* HfAuAgZn (Imm2, no. 44): optPBE-vdW calculated band gap 0.00 eV